Computed values

CF2 on AlN(10-10) with NH2 on all top Al sites and H on all top N sites, one per site, coverage 1.08 per nm², reacted: CHF2 (with H from the surface, on N) | HSE06-D3//r2SCAN+rVV10 (remark: not checked against measurements; other products may be lower) | reactive chemisorption energy, gas-phase reference (negative = exothermic): -3.07 eV
NF3 on OH/H-terminated Ge(100)-(2×1), one of each per dimer, with the OH groups all on one side of the dimer row, coverage 0.78 per nm², reacted: split into NF2 (on Ge) and F (on Ge), 1 F-N bond opened | rev-vdW-DF2//r2SCAN+rVV10 (remark: not checked against measurements; other products may be lower) | reactive chemisorption energy, gas-phase reference (negative = exothermic): -2.18 eV